DFT results

| formula | symmetry | case | method | remark | classical capture barrier from the configuration-coordinate curves (electron capture at charge -3) [eV] |
|---|---|---|---|---|---|
| monoclinic HfO$_{2}$ | #14 | arsenic incorporated on the hafnium sublattice, μ$_{tot}$(q = -3) = 0 μB, μ$_{tot}$(q = -4) = 1 μB | DFT-HSE06 | one charge is never the lowest (negative U); the same atoms are lower as another defect; a lower electronic state was found; it has rearranged away from the named sites; one vibration describes it poorly; such barriers missed their lab check, and real ones can be far lower | 1.76 |